{"compound": "AlAu", "space_group": "P-6m2", "method": "GW (G₀W₀@PBEsol)", "density of states within about 0.2 eV of the Fermi level [states/eV per atom]": 0.286, "mean Fermi velocity [10⁵ m/s]": 11.54}
{"compound": "CoPtNi₂", "space_group": "P4/mmm", "method": "r2SCAN", "density of states within about 0.2 eV of the Fermi level [states/eV per atom]": 0.910, "mean Fermi velocity [10⁵ m/s]": 3.272, "spin polarisation near the Fermi level [%]": -66.74, "largest spin moment on one atom [μB]": 2.101}
{"compound": "InZnAu", "space_group": "F-43m", "method": "PBEsol", "density of states within about 0.2 eV of the Fermi level [states/eV per atom]": 0.340, "mean Fermi velocity [10⁵ m/s]": 12.56, "shear modulus (Hill average) [GPa]": 13.77, "Young's modulus (Hill average) [GPa]": 39.23, "elastic constant C11 [GPa]": 100.8, "elastic constant C12 [GPa]": 80.57}
{"compound": "Ni3PdAg", "space_group": "C2/c", "method": "r2SCAN", "density of states within about 0.2 eV of the Fermi level [states/eV per atom]": 0.795, "spin polarisation near the Fermi level [%]": -63.91, "largest spin moment on one atom [μB]": 0.840}
{"compound": "Al₂Ni₃PdTi₂", "space_group": "P-4m2", "system": "+4.5% shear strain between [001] and [100]", "method": "HSEsol+SOC", "density of states within about 0.2 eV of the Fermi level [states/eV per atom]": 0.491, "energy relative to the unstrained cell [meV/atom]": 4.577, "shear stress [GPa]": 3.404}
{"compound": "CsPtH2", "space_group": "Cmcm", "system": "on the lattice of FrPtH2", "method": "HSEsol", "remark": "doubtful: the k-mesh, or the interpolation on it, may be too coarse", "density of states within about 0.2 eV of the Fermi level [states/eV per atom]": 0.170}
{"compound": "VTaSi", "space_group": "Imma", "method": "r2SCAN", "density of states within about 0.2 eV of the Fermi level [states/eV per atom]": 0.636, "Drude plasma energy (mean over directions) [eV]": 3.434, "resistivity times mean free path, ρλ (mean over directions) [10⁻¹⁶ Ω m²]": 14.38}
{"compound": "AgZnZr", "space_group": "P4/nmm", "method": "vdW-DF", "density of states within about 0.2 eV of the Fermi level [states/eV per atom]": 0.626}
{"compound": "Ti₂Te", "space_group": "I4/mmm", "method": "LDA", "density of states within about 0.2 eV of the Fermi level [states/eV per atom]": 0.803, "mean Fermi velocity [10⁵ m/s]": 3.601}
{"compound": "VMo₂Ti", "space_group": "F-43m", "method": "LDA", "density of states within about 0.2 eV of the Fermi level [states/eV per atom]": 1.305, "mean Fermi velocity [10⁵ m/s]": 4.333, "Drude plasma energy (mean over directions) [eV]": 7.244, "resistivity times mean free path, ρλ (mean over directions) [10⁻¹⁶ Ω m²]": 4.871}
{"compound": "Ir₂BaO₆", "space_group": "P-31m", "method": "r2SCAN+SOC", "density of states within about 0.2 eV of the Fermi level [states/eV per atom]": 0.234}
{"compound": "AgCs₃Te", "space_group": "P6₃/m", "system": "-1.5% uniaxial strain along [0001], other dimensions held", "method": "LDA", "remark": "doubtful", "density of states within about 0.2 eV of the Fermi level [states/eV per atom]": 0.351}